Computed values

According to GW (G0W0 from PBE), Sc2AlN3 [#139] has a theoretical smallest direct gap of 1.481 eV. According to rev-vdW-DF2, W4SSe7 [#156] (+0.8% biaxial strain in the (0001) plane) has a strain normal to the (0001) plane of -0.364 %. At the PBE level, Pb3ZrNb2O9 [P4mm] (+1.6% uniaxial strain along [001]) shows a density of states within about 0.4 eV of the Fermi level of 0.295 states/eV per atom. At the PBE level, TaNbMo3 [R3m] (+1.2% uniaxial strain along [1-100]) shows a density of states within about 0.2 eV of the Fermi level of 0.532 states/eV per atom, an energy relative to the unstrained cell of 1.469 meV/atom and a uniaxial stress, positive in tension of 2.583 GPa. At the SevenNet-0 (machine-learned potential) level, VMnO4 [#65] (remark: without LO-TO splitting) shows a highest zone-center phonon of 709 cm-1. According to PBEsol, Pt2Ni2GeSi3 [#6] (+0.8% biaxial strain in the (001) plane) has a lattice constant a of 5.364 Å, a lattice constant b of 3.533 Å, a lattice constant c of 5.843 Å, a density of 9.963 g/cm³, a mean distance to the nearest neighbour of 2.351 Å and a shortest distance from Ni to its first shell of neighbours of 2.287 Å. At the PBE level, GaAlO3 [#161] (remark: without LO-TO splitting) shows a highest zone-center phonon of 685 cm-1. At the PBEsol+D3 level, CSe2 [#46] shows a theoretical band gap of 1.16 eV.